When a two-dimensional crystal of W2MoTe4Se2 is calculated with HSE06@PBE, the EA is 3.38 eV.
When Ca4PSbO (I4mm) is calculated with LDA, the electron effective mass is 0.21 mₑ.